Within r2SCAN, Zn-site P in MgZn7Se8 [F-43m] (ordered alloy, 24g site, 4 Se neighbours at a mean 2.46 Å) is found to have a Bader charge of the P atom (defect charge +3) of 0.54 e, a Bader charge of the P atom (defect charge +2) of 0.48 e, a Bader charge of the P atom (defect charge +1) of 0.48 e, a Bader charge of the P atom (defect charge 0) of 0.30 e and a Bader charge of the P atom (defect charge -1) of 0.06 e. Within r2SCAN, interstitial P in InAl3As4 [P-43m] (an ordered alloy) is found to have a Bader charge of the P atom (defect charge +1) of -0.88 e and a Bader charge of the P atom (defect charge -1) of -1.42 e. An interstitial P atom in MgZn3Se4 [P-43m] (atomically ordered alloy) was studied in r2SCAN (remark: the guest may have taken a host atom's site), where its Bader charge of the P atom (defect charge +3) equals 0.40 e. Within r2SCAN+rVV10, a neutral P atom on C's site in hydrogen-covered (11-20) surface of 4H-SiC (calculated in a cell of 1.07 square nanometers) (remark: charges from the smooth valence density) is found to have a Bader charge of the P atom (in the top atomic layer) of -1.05 e, a Bader charge of the P atom (in the second atomic layer) of -1.88 e, a Bader charge of the P atom (in the third atomic layer) of -2.00 e, a Bader charge of the P atom (in the fourth atomic layer) of -2.01 e, a Bader charge of the P atom (in the fifth atomic layer) of -2.01 e and a Bader charge of the P atom (in the top atomic layer, without that site's H) of -1.69 e.